Simulation summary

Calculations on the formation of the SiH3⁺/CH2⁻ ion pair in electron collisions with free CH2SiH3 molecules (parent molecule: silylmethyl radical) with r²SCAN-D4//ωB97X-D3(BJ) (remark: not checked against measurements) yield a 0 K thermochemical threshold energy of 11.77 eV.
Calculations on the gas-phase dissociative ionization e⁻ + RhMe(CO) → RhMe⁺ + CO + 2 e⁻ with r²SCAN-D4//ωB97X-D3(BJ) (remark: not checked against measurements) yield a 0 K thermochemical threshold energy of 10.45 eV.
With PBE0-D3(BJ)//ωB97X-D3(BJ), we obtain for the gas-phase dissociative electron attachment e⁻ + Co(SiH3) → Co + SiH3⁻ (remark: not checked against measurements) a 0 K thermochemical threshold energy of 1.08 eV.
With ωB97M-V//ωB97X-D3(BJ), we obtain for the gas-phase dissociative ionization e⁻ + SnH2Ph → SnHPh + H⁺ + 2 e⁻ (remark: not checked against measurements) a 0 K thermochemical threshold energy of 15.37 eV.
With ωB97M-V//ωB97X-D3(BJ), we obtain for the gas-phase dissociative ionization e⁻ + SiF(OMe)3 → SiF(OMe)2⁺ + OCH3 + 2 e⁻ (remark: not checked against measurements) a 0 K thermochemical threshold energy of 12.12 eV.
Calculations on the gas-phase dissociative ionization e⁻ + Et2S2 → CH3CHSSCH2CH3⁺ + H + 2 e⁻ (parent molecule: diethyl disulfide) with ωB97M-V//ωB97X-D3(BJ) (remark: not checked against measurements) yield a 0 K thermochemical threshold energy of 10.41 eV.
Calculations on the dissociation of an isolated Ti(O)H2 molecule into TiH2 and O⁻ upon capture of a free electron with B2GP-PLYP-D3(BJ)//ωB97X-D3(BJ) (remark: not checked against measurements) yield a 0 K thermochemical threshold energy of 5.84 eV.
Calculations on SbF⁻ formation by electron attachment to gas-phase SbFCl with loss of a neutral chlorine atom with CCSD(T)//ωB97X-D3(BJ) (remark: not checked against measurements) yield a 0 K thermochemical threshold energy of 1.99 eV.
Calculations on the fragmentation of gaseous CuCl(OH) into CuCl and OH⁻ upon electron capture with CCSD(T)//ωB97X-D3(BJ) (remark: not checked against measurements) yield a 0 K thermochemical threshold energy of 0.70 eV.
With PBE0-D3(BJ)//ωB97X-D3(BJ), we obtain for the dissociation of an isolated NHBr molecule into NBr and H⁻ upon capture of a free electron (remark: not checked against measurements) a 0 K thermochemical threshold energy of 2.76 eV.
Calculations on electron-impact ion-pair formation from gas-phase Ni(CO)(PH3) producing Ni(CO)⁻ and PH3⁺ with r²SCAN-D4//ωB97X-D3(BJ) (remark: not checked against measurements) yield a 0 K thermochemical threshold energy of 10.54 eV.
Calculations on the gas-phase dissociative electron attachment e⁻ + SnH(NH2) → Sn(NH2)⁻ + H with PBE0-D3(BJ)//ωB97X-D3(BJ) (remark: not checked against measurements) yield a 0 K thermochemical threshold energy of 1.98 eV.